orthorhombic ordered Sn0.5Ge0.5O2 (Pmn2_1, No. 31) (-1% uniaxial strain along [100]) was studied in DFT-PBEsol, where its cell volume per atom equals 11 Å³/atom.
Within PBE+D3(BJ), monoclinic AlCl3 (C2/m, No. 12) (-1.2% biaxial strain in the (001) plane) is found to have an electron effective mass m* of 1.03 m_0.
trigonal CuZnO2 (P3m1, No. 156) was studied in MACE-MPA-0 (machine-learned potential), where its bulk elastic modulus equals 128 GPa.
monoclinic SnSi2O6 (C2, No. 5) (at 1.5 GPa) was studied in rigid-ion Morse (force field), where its cell volume per atom equals 14 Å³/atom.